Simulation summary

Calculations on LaPtAl [Pnma] with DFT-r2SCAN yield a NN Pt–Al separation of 2.59 Å and a NN La–Pt separation of 2.93 Å.